Calculated properties

[r2SCAN on HSE06 geometries] monoclinic hafnium(IV) oxide, complex of Hf-site Lu and Hf-site W (Lu_Hf–W_Hf), charge 0, spin 1/2, about C1 symmetry, nucleus: Hf with 7 O at 2.04 to 2.23 Å, 3.41 Å from the atom with the most spin (remark: hardly checked against measurements for such a metal; the isotropic part lacks core polarization): Hf-177 isotropic HFCC = 27.0 MHz, ¹⁷⁷Hf anisotropic hyperfine parameter b (A∥ = a + 2b) = 0.87 MHz